First-principles data

ωB97M-V//PBE0-D3(BJ) gives gaseous MoO2Br a ground-state spin multiplicity (2S+1) of 2.
ωB97M-V//ωB97X-D3(BJ) predicts that gaseous Sn(SiH3)⁻ (anion of: (silyl)tin) has a multiplicity of the electronic ground state of 3.
ωB97M-V//ωB97X-D3(BJ) predicts that gaseous IrMe3⁺ (cation of: trimethyliridium) has a multiplicity of the electronic ground state of 2.
ωB97M-V//ωB97X-D3(BJ) predicts that gaseous HfCl2⁻ (anion of: hafnium dichloride) has a multiplicity of the electronic ground state of 2.
ωB97M-V//ωB97X-D3(BJ) predicts that gaseous GeH2(NMe2)⁺ (cation of: (dimethylamido)dihydridogermanium) has a multiplicity of the electronic ground state of 1.
ωB97M-V//ωB97X-D3(BJ) gives gaseous TiBr2 (name: titanium dibromide) a multiplicity of the electronic ground state of 3.
ωB97M-V//ωB97X-D3(BJ) predicts that gaseous Hf(NMe2)2⁻ (anion of: bis(dimethylamido)hafnium) (remark: more diffuse functions might bind the anion more; the ion is at best metastable) has a multiplicity of the electronic ground state of 2.
ωB97M-V//ωB97X-D3(BJ) predicts that gaseous Ir(NMe2)3⁻ (anion of: tris(dimethylamido)iridium) has a multiplicity of the electronic ground state of 2.
ωB97M-V//PBE0-D3(BJ) gives gaseous SnI2 a ground-state spin multiplicity (2S+1) of 1.
ωB97M-V//PBE0-D3(BJ) predicts that gaseous RuOF3 has a ground-state spin multiplicity (2S+1) of 2.
ωB97M-V//PBE0-D3(BJ) predicts that gaseous Rh(allyl)(chd) (chd: 1,3-cyclohexadiene) has a ground-state spin multiplicity (2S+1) of 1.
ωB97M-V//PBE0-D3(BJ) predicts that gaseous NiCp(NO) (remark: spin-contaminated) has a ground-state spin multiplicity (2S+1) of 1.
ωB97M-V//ωB97X-D3(BJ) gives gaseous MoO2(NEtMe)⁺ (cation of: (ethylmethylamido)dioxomolybdenum) a multiplicity of the electronic ground state of 1.
ωB97M-V//PBE0-D3(BJ) predicts that gaseous Ag(nacnac) (nacnac: N,N'-dimethyl-2,4-pentanediiminato) has a ground-state spin multiplicity (2S+1) of 1.
ωB97M-V//ωB97X-D3(BJ) predicts that gaseous Nb(NH2) (name: amidoniobium) has a multiplicity of the electronic ground state of 5.
ωB97M-V//ωB97X-D3(BJ) predicts that gaseous FeCp2⁺ (cation of: bis(cyclopentadienyl)iron) has a multiplicity of the electronic ground state of 2.